First-principles data

When P-1 HfZrO4(001) [baddeleyite (001)] on C2/c GdNbO4(010) is calculated with r²SCAN+rVV10 with HSE06 band edges (remark: 4f levels left out), the valence-band offset (HfZrO$_4$ minus GdNbO$_4$) is 0.427 eV and the conduction-band offset (HfZrO$_4$ minus GdNbO$_4$) is 0.608 eV.
We ran r²SCAN+rVV10 on 2L-TaTe$_4$Cl (remark: this method failed a lab check: work of separation) and found that its reversible work of separation per unit interface area is 0.317 J m-2.
We ran r²SCAN+rVV10 on K$_2$SiF$_6$(110) (Fm$\bar{3}$m) on top of LaInO$_3$(100) (Pnma) and found that its work of separation (WoS) is 0.681 J m-2, its d$_{min}$ (film–substrate) is 2.54 Å and its interface dipole (ID) is -1.40 eV.
In the lab, AlN (P63mc) shows a bulk modulus of 211 GPa (wurtzite). We ran r2SCAN on w-AlN and found that its compression modulus is 210 GPa.
When Nb3Ag on amorphous HfSiO4 is calculated with r²SCAN with HSE06 band edges (remark: a learned potential made the glass; doubtful), the φ$_{Bp}$ is 4.62 eV.
When a Ga$_2$AsP(001) (P$\bar{4}$m2) [zincblende (100)]/BN(100) (F$\bar{4}$3m) heterostructure is calculated with r²SCAN+rVV10 with HSE06 band edges, the valence-band offset (Ga$_2$AsP minus BN) is 0.994 eV and the conduction-band offset (Ga$_2$AsP minus BN) is -3.04 eV.
When a film of Ru(0001) on SrMoO$_4$(112) is calculated with r²SCAN+rVV10, the interfacial distance is 1.64 Å.
When Ba$_3$P$_2$O$_8$(0001) (R$\bar{3}$m) on top of SnO$_2$(101) (P4$_2$/mnm) is calculated with r²SCAN+rVV10, the work of separation (WoS) is 0.480 J m-2, the d$_{min}$ (film–substrate) is 2.91 Å and the interface dipole (ID) is -1.24 eV.
We ran r²SCAN+rVV10 on CdTe(110) (F$\bar{4}$3m) on top of Na$_2$S(110) (Fm$\bar{3}$m) and found that its work of separation (WoS) is 0.803 J m-2, its d$_{min}$ (film–substrate) is 2.60 Å and its interface dipole (ID) is 1.67 eV.
When SrO(100) (Fm$\bar{3}$m) on top of Si(100) (Fd$\bar{3}$m) is calculated with r²SCAN+rVV10, the work of separation (WoS) is 0.874 J m-2, the d$_{min}$ (film–substrate) is 1.67 Å and the interface dipole (ID) is -3.04 eV.
We ran r²SCAN+rVV10 with HSE06 band edges on an InAs(100) (F$\bar{4}$3m)/AgCl(100) (Fm$\bar{3}$m) heterostructure and found that its valence-band offset (InAs minus AgCl) is 1.45 eV and its conduction-band offset (InAs minus AgCl) is -0.616 eV.
We ran HSE06+SOC on Ge/Si0.84375Ge0.15625 on Si0.03Ge0.97(001) and found that its conduction-band offset (Si$_{0.84375}$Ge$_{0.15625}$ minus Ge) is -0.640 eV, its valence-band offset (Ge minus Si$_{0.84375}$Ge$_{0.15625}$) is 0.454 eV, its computed energy gap of Ge is 0.715 eV and its computed energy gap of Si$_{0.84375}$Ge$_{0.15625}$ is 0.529 eV.